DFT results

- SiH2(NHtBu)2 adsorbed on amorphous HfO2 with 6.7 OH per nm², associative (non-dissociative) adsorption at 0.42 nm⁻²: r2SCAN+rVV10 (remark: one small patch, and a learned potential made the glass) net charge of the adsorbed species by Bader partitioning 0.06 e, vacuum level shift upon adsorption -0.26 eV
- cyclo-[C(C(C)(CH2))CCC(CH2)CHCH] on Ru(10-15): rev-vdW-DF2 net charge of the adsorbed species by Bader analysis -1.63 e, Δφ on adsorption at 1.69 nm² per adsorbate -0.43 eV, highest harmonic vibrational frequency of the adsorbate 3094 1/cm
- Ti(HBr)(NH2)Br2(ads) on TiN(100) with N/Ti termination: rev-vdW-DF2 net charge of the adsorbed species by Bader analysis -0.35 e, Δφ on adsorption at 1.07 nm² per adsorbate 0.35 eV, highest harmonic vibrational frequency of the adsorbate 3423 1/cm
- atomic H adsorbed on bare InP(110), coverage 0.68 per nm²: r2SCAN+rVV10 net charge of the adsorbed species by Bader partitioning -0.49 e, vacuum level shift upon adsorption -0.12 eV, absolute net spin population of the adsorbate from Hirshfeld analysis 0.00 Bohr magnetons
- Al(CH3CH(CH2)CH3)(Me-amd) adsorbed on Al/Sc-terminated Al3Sc(111), Me-amd: N,N'-dimethylacetamidinate: rev-vdW-DF2 net charge of the adsorbed species by Bader analysis -0.07 e, Δφ on adsorption at 2.03 nm² per adsorbate -0.63 eV, highest harmonic vibrational frequency of the adsorbate 3036 1/cm
- HCHO on Ir(111) bearing a (2×2) quarter layer of O at fcc sites, associative (non-dissociative) adsorption at 0.98 nm⁻²: r2SCAN+rVV10 (remark: at best metastable, as a reacted form is lower in r2SCAN+rVV10) net charge of the adsorbed species by Bader partitioning -0.44 e, ΔΦ_ads -0.25 eV
- CHCCCHO* on Mo(110): rev-vdW-DF2 net charge of the adsorbed species by Bader analysis -2.11 e, Δφ on adsorption at 1.12 nm² per adsorbate -0.29 eV, highest harmonic vibrational frequency of the adsorbate 3041 1/cm
- surface-bound Ir(CO) on IrSi (011) in the b < a < c axis setting, Si-terminated: rev-vdW-DF2 net charge of the adsorbed species by Bader analysis -0.61 e, Δφ on adsorption at 1.57 nm² per adsorbate 0.20 eV, highest harmonic vibrational frequency of the adsorbate 1970 1/cm